Computed values

Within SCAN, calcite-type ScBO3 ([0001]–[1-100] shear strain: +1.2%) (remark: doubtful) is found to have a hole mass (harmonic mean over directions) of 1.743 m_e.
CuGaSiO4 (Cc, No. 9) (-1.5% (001) biaxial strain) was studied in DFT-PBE (remark: doubtful), where its hole mass (harmonic mean over directions) equals 4.255 m_e.
Within PBE+D3(BJ), gray selenium (Se) (+2% strain along [0001], no Poisson relaxation) (remark: doubtful: the gap is so narrow that the bands may be inverted) is found to have a hole mass (harmonic mean over directions) of 0.213 m_e. Experimentally, unstrained Se (trigonal, P3121) has a hole mass of 1.4 m_e (density-of-states).
HfSn3O8 (Pmm2, No. 25) was studied in vdW-DF-cx (remark: doubtful), where its hole mass (harmonic mean over directions) equals 2.266 m_e.
ordered Cd0.25Hg0.25Zn0.5S (Cm, No. 8) was studied in DFT-r2SCAN, where its hole mass (harmonic mean over directions) equals 0.393 m_e.
Within rSCAN, Tl3ClBr2 (P-6m2, No. 187) (-2.4% (0001) biaxial strain) is found to have a hole mass (harmonic mean over directions) of 0.428 m_e.
Within DFT-PBE, ordered Ge0.5Si0.5O2 (Cc, No. 9) (+1.6% (001) biaxial strain) (remark: doubtful) is found to have a hole mass (harmonic mean over directions) of 3.485 m_e.
Within LDA+U, Ca2TiSnO6 (I4/m) (remark: doubtful) is found to have a hole mass (harmonic mean over directions) of 2.411 m_e.
Within DFT-PBE, a free-standing 2D crystal of ordered SnS0.5Se1.5 is found to have a hole mass (harmonic mean over directions) of 0.359 m_e.
ordered In0.2Ga0.2Al0.6As (Imm2, No. 44) was studied in revPBE+D3(BJ), where its hole mass (harmonic mean over directions) equals 0.181 m_e.
Within DFT-PBE, CsGeI3 (R3m, No. 160) is found to have a hole mass (harmonic mean over directions) of 0.180 m_e.
elpasolite Rb2KInF6 was studied in mBJ, where its hole mass (harmonic mean over directions) equals 3.000 m_e.
Within DFT-r2SCAN, Sc3InGa2N6 (C2, No. 5) (at the lattice parameters of Sc3InAl2N6) is found to have a hole mass (harmonic mean over directions) of 0.560 m_e.
K2CuSb (Cmcm) (-1% biaxial strain in the (001) plane) was studied in TASK, where its hole mass (harmonic mean over directions) equals 1.857 m_e.
HfGeO4 (Cmmm) was studied in DFT-PBE, where its hole mass (harmonic mean over directions) equals 1.724 m_e, its shear modulus (Hill average) equals 110.2 GPa, its Young's modulus (Hill average) equals 281.0 GPa, its Poisson's ratio (Hill average) equals 0.274, its longitudinal speed of sound in a polycrystal equals 6.768 km/s and its transverse speed of sound in a polycrystal equals 3.773 km/s.
Li8PbO6 (R-3, No. 148) (pressure: 2.5 GPa) was studied in DFT-PBEsol (remark: doubtful), where its hole mass (harmonic mean over directions) equals 1.465 m_e.
Within DFT-PBE, ordered Hf0.75Zr0.25O2 (I-42m, No. 121) (+2.4% (100) biaxial strain) (remark: doubtful) is found to have a hole mass (harmonic mean over directions) of 1.458 m_e.
Within DFT-PBEsol, CdIn2S4 (Fd-3m, No. 227) is found to have a hole mass (harmonic mean over directions) of 0.932 m_e. Measurements on CdIn2S4 (Fd-3m) find a hole mass of 0.3 m_e.
A free-standing 2D crystal of SnBiSbTe4 (biaxial strain ε∥ = +1%) was studied in DFT-PBEsol (remark: doubtful), where its hole mass (harmonic mean over directions) equals 0.528 m_e.
Sc2LuAlO6 (P-6m2, No. 187) (-3% strain applied along the [0001] axis) was studied in DFT-PBEsol, where its hole mass (harmonic mean over directions) equals 1.363 m_e, its energy relative to the unstrained cell equals 7.073 meV/atom and its uniaxial stress, positive in tension equals -6.037 GPa.
InAl3N4 (Cm) (-1.5% uniaxial strain along [010]) was studied in DFT-r2SCAN (remark: doubtful), where its hole mass (harmonic mean over directions) equals 0.820 m_e.
ordered ScIn0.5Ga0.5O3 (P-3m1, No. 164) was studied in DFT-PBE, where its hole mass (harmonic mean over directions) equals 0.687 m_e.
Within AM05, CaF2 (Fm-3m) (-1% biaxial strain in the (111) plane) is found to have a hole mass (harmonic mean over directions) of 1.918 m_e, an energy relative to the unstrained cell of 1.417 meV/atom and a mean in-plane stress, positive in tension of -1.295 GPa.
Li3SrGaTe4 (P-43m, No. 215) was studied in DFT-PBE, where its hole mass (harmonic mean over directions) equals 0.875 m_e, its shear modulus (Hill average) equals 9.25 GPa, its Young's modulus (Hill average) equals 25.03 GPa, its elastic constant C11 equals 44.05 GPa and its elastic constant C12 equals 20.51 GPa.